Computed values

| Formula | Symmetry | System | Method | Remark | Result |
|---|---|---|---|---|---|
| AlTi2HfB | P4/mmm, tetragonal | - | MS-B86bl | - | DOS within ~0.2 eV of E_F 0.559 states/eV per atom |
| Cd3AsBr2Cl | Pm, monoclinic | - | DFT (r2SCAN) | - | K_0 16 GPa |
| InBY4Sb6 | Cm | - | HISS | - | DOS within ~0.4 eV of E_F 0.104 states/eV per atom |
| Ti4C3N | Pm-3m | - | DFT-PBEsol | - | lowest zone-center optical phonon frequency (negative if imaginary) 296.2 cm⁻¹; dimensionless electron–phonon coupling λ_el-ph 0.357; mean free path of electrons at 300 K 10.23 nm |
| open-framework Si (Si24) | Cmcm, orthorhombic | +0.5% biaxial strain in the (010) plane | DFT (LDA) | - | E_strain 0.567 meV per atom; mean in-plane stress σ_∥ (positive = tensile) 0.856 GPa |
| yavapaiite-type SrGeP2O8 | C2/m, monoclinic | - | hybrid DFT (HSE06) | - | calculated smallest valence-to-conduction band gap at the same k-point 6.661 eV |
| Ti2W3 | R-3m | +3% biaxial strain in the (0001) plane, other dimensions held | DFT (r2SCAN) | - | avg. NN distance r_NN 2.717 Å; shortest W–X distance (X in the first shell) 2.639 Å; longest W bond length in the first coordination shell 2.837 Å |
| Cd4ZnS2Se3 | Imm2 | - | PET-OMat-S (machine-learned potential) | - | cell volume per atom 27.0 A^3/atom |
| Sc3S2 | R-3m, rhombohedral | +1.2% uniaxial strain along [0001] | LAK | - | calculated band gap E_g 0.00 eV |
| RuZr2Mg3 | P4/mmm, tetragonal | - | TM | - | formation energy from the elements -0.15 eV atom⁻¹ |
| Ga4InN4Sb | R3m, rhombohedral | - | GFN1-xTB (tight binding) | - | cell volume per atom 15.0 A^3/atom |
| InSc3O6 | P-3m1, trigonal | - | G0W0+BSE | - | refractive index at 589 nm including excitonic effects 2.053 |
| Cd2AuZr | P4/mmm, tetragonal | - | DFT-PBEsol | - | formation energy from the elements -0.23 eV atom⁻¹ |
| VWS3Se | P3m1, trigonal | +1.5% biaxial strain in the (0001) plane, other dimensions held | r²SCAN+D3(BJ) | - | net magnetization 0.16 μ_B/atom |
| In2Rh | Fm-3m, cubic | - | DFT-PBEsol | - | Debye temperature Θ_D from the average sound velocity 230.2 K |
| PdCs2H3Cl | Amm2, orthorhombic | - | PET-MAD-S 1.6+D3(BJ) (machine-learned potential) | doubtful: it relaxed to a cell whose proportions differ from the given one's by over 8% | lowest zone-center optical phonon frequency (negative if imaginary) 45.32 cm⁻¹ |
| ordered Sn0.1Ge0.1Si0.8 | R3m, rhombohedral | - | DFT-PBEsol | - | arithmetic mean of the Voigt and Reuss shear moduli 48.41 GPa; Hill-averaged Young's modulus 121.3 GPa; elastic stiffness constant C11 148.5 GPa; elastic stiffness constant C12 52.57 GPa; elastic stiffness constant C13 41.19 GPa; elastic stiffness constant C33 170.7 GPa |
| ordered CdSe0.25S0.75 | P-43m, cubic | - | DFT (r2SCAN) | - | cell volume per atom 26.3 A^3/atom |
| PdTl2Cl3Br | Amm2, orthorhombic | +1.6% uniaxial strain along [001] | DFT-PBEsol | - | static k value 13.2 |
| Al2ScYN4 | R3m, rhombohedral | -0.8% biaxial strain in the (10-10) plane | DFT (r2SCAN) | - | cell volume per atom 10.5 A^3/atom |
| Ga3In3N4As2 | P3m1, trigonal | - | PET-MAD-S 1.6+D3(BJ) (machine-learned potential) | - | K_0 112 GPa |
| Sn3TiSe8 | P2/m, monoclinic | +2.4% uniaxial strain along [100] | r²SCAN+D3(BJ) | without LO-TO splitting | highest-frequency Γ mode without LO–TO splitting 273 cm⁻¹ |
| L12 AlCo3 | - | - | r²SCAN+rVV10 | - | cell volume per atom 11.4 A^3/atom |
| InZn2Zr3 | P4/mmm, tetragonal | - | DFT (LDA) | - | DOS within ~0.2 eV of E_F 0.839 states/eV per atom |
| V3Ti5 | P4/mmm, tetragonal | - | DFT (LDA) | - | cell volume per atom 14.6 A^3/atom |
| GaAsO3 | R3m, rhombohedral | - | r²SCAN+D3(BJ)-ATM | - | formation energy from the elements -1.61 eV atom⁻¹ |
| SnIn2GeSe4 | P2/m, monoclinic | - | HISS+SOC | - | cell volume per atom 24.7 A^3/atom |
| Pd5ZnAs | P4/mmm, tetragonal | - | DFT-PBEsol | - | lowest zone-center optical phonon frequency (negative if imaginary) 89.94 cm⁻¹ |
| CdLa3O | Pm-3m | +2% uniaxial strain along [110] | OFR2 | doubtful | DOS within ~0.2 eV of E_F 0.667 states/eV per atom |
| ordered Ti2In0.5Ga0.5 | C2/m, monoclinic | - | DFT-PBEsol | - | DOS within ~0.2 eV of E_F 0.847 states/eV per atom; arithmetic mean of the Voigt and Reuss shear moduli 58.70 GPa; Hill-averaged Young's modulus 151.6 GPa; Poisson's ratio (Voigt–Reuss–Hill average) 0.291; polycrystalline P-wave velocity 5.670 km/s; isotropic aggregate V_S 3.076 km/s |
| Bi2ZrHf3P2 | P3m1, trigonal | - | DFT (r2SCAN) | - | a-axis lattice constant 3.847 Å; c 13.39 Å; ρ 10.71 g/cm3; avg. NN distance r_NN 2.684 Å |
| Cu3MoTi4 | P4/mmm, tetragonal | - | OFR2 | - | net magnetization 0.26 μ_B/atom |